Computed values

Compound & System & Method & Remark & Result \\
\hline
(101)-oriented alpha-cristobalite SiO$_2$ with a silanol number of 4.9 OH/nm2 (all single silanols) & reaction Zn-O-H* + LaCp3 → Zn-O-La(C5H5)2* + CpH (next cycle's ligand exchange; following O-H* + ZnMe2 → O-ZnMe* + CH4 and then O-ZnMe* + H2O → O-Zn(OH)* + CH4; the grafted Zn is bonded to one O and one OH of the surface), cell area 1.63 nm² & r²SCAN+rVV10 & - & vacuum-referenced highest occupied level of the unreacted slab -7.45 eV; vacuum-referenced LUMO level of the slab prior to the reaction -1.85 eV \\
pristine amorphous Al$_2$O$_3$ & etch step CHF3(g) → CF2 (near the surface, with no covalent bond to it) + F (on 1 Al) + H (on 1 O) (CHF3 breaking its C-F bond), cell area 1.11 nm² & r²SCAN+rVV10 & one patch of a glass that a learned potential made & vacuum-aligned HOMO level of the starting slab -7.20 eV; E$_{LUMO}$ − E$_{vac}$ of the slab before reaction -2.90 eV; change in surface-normal dipole per cell with products adsorbed vs. the pre-reaction surface (outward positive) 0.21 e Å \\
Si(100)-(2×1):H with one H per dimer atom & etch step (*Si)2(*SiH)Si• + CHF3(g) → (*Si)2(*SiH)SiF + CHF2(g) (the dangling bond taking F from CHF3), cell area 1.18 nm² & r²SCAN+rVV10 & its k-points omit Γ, so the gap may be too wide & vacuum-aligned HOMO level of the starting slab -5.10 eV; E$_{LUMO}$ − E$_{vac}$ of the slab before reaction -3.97 eV; highest occupied eigenvalue of the reacted slab, referenced to the vacuum level, with no gas-phase products present -5.44 eV \\
Si$_{0.5}$Ge$_{0.5}$(100)-2×1 with one H saturating the dangling bond of each dimer atom & etch step (*Ge)SiH3 + *Ge-H → *Ge + *Ge + SiH4(g) (SiH4 leaving, with a neighbour's H; once the site has reacted with 2 H2), Si site, reactant r(Si-H) = 1.48, 1.48, 1.49 Å and r(Si-Ge) = 2.39 Å, rupture of the 2.39 Å bond, A$_{cell}$ = 1.22 nm² & r²SCAN+rVV10 & its k-points omit Γ, so the gap may be too wide; may include the relief of strain in an etched pit; one random arrangement of the alloy & highest occupied eigenvalue of the reacted slab, referenced to the vacuum level, with no gas-phase products present -5.17 eV; vacuum-referenced energy of the slab's lowest unoccupied state after reaction and desorption of any volatile product -4.44 eV \\
β-Si$_3$N$_4$(0001) with 6.0 × 10¹⁴ NH$_2$/cm² and 6.0 × 10¹⁴ NH/cm² & etch step (*N)SiF3 + FNO(g) → *N(NO) + SiF4(g) (FNO breaking the last Si-N back bond; once the site has reacted with 2 HF), cell area 1.50 nm² & r²SCAN+rVV10 & - & vacuum-aligned HOMO level of the starting slab -4.72 eV; E$_{LUMO}$ − E$_{vac}$ of the slab before reaction -0.74 eV; highest occupied eigenvalue of the reacted slab, referenced to the vacuum level, with no gas-phase products present -4.72 eV; vacuum-referenced energy of the slab's lowest unoccupied state after reaction and desorption of any volatile product -2.03 eV \\
4H-SiC(000-1) slab whose top-layer C atoms are each capped with a single H & etch step H(g) → H (on the site's own C), with the surface's Si-C (the named bond) parted, which frees CH4 (the first reaction of H• near the C-Si back bond of (*Si)CH3; once the site has reacted with 2 H2), cell area 0.98 nm² & r²SCAN+rVV10 & on the hexagonally stacked one of this polytype's two terraces & vacuum-aligned HOMO level of the starting slab -4.30 eV; E$_{LUMO}$ − E$_{vac}$ of the slab before reaction -1.42 eV; transition-state shift in the cell's outward dipole moment, referenced to the surface before the step -0.31 e Å \\
amorphous InGaZnO4 with 6.9 OH per nm² & reaction O-H* + O-TaCl4* → (O)2TaCl3* + HCl (later ligand exchange; following O-H* + TaCl5 → O-TaCl4* + HCl; the grafted Ta is bonded to one O and one OH of the surface), 1.16 nm² cell & r²SCAN+rVV10 & one patch of a glass that a learned potential made & vacuum-referenced highest occupied level of the unreacted slab -6.53 eV; vacuum-referenced LUMO level of the slab prior to the reaction -4.72 eV; Δμ$_z$ per cell at the TS relative to the surface before reaction (z along the outward normal) -0.02 e Å \\
hydroxylated monoclinic ZrO$_2$ (-111) with a bridging OH density of 4.5 nm⁻² & reaction O-H* + Ta(NMe2)5 → O-Ta(NMe2)4* + HNMe2 (first ligand exchange), cell area 1.33 nm² & r²SCAN+rVV10 & - & vacuum-referenced highest occupied level of the unreacted slab -6.53 eV; vacuum-referenced LUMO level of the slab prior to the reaction -2.10 eV; Δμ$_z$ per cell at the TS relative to the surface before reaction (z along the outward normal) 0.15 e Å \\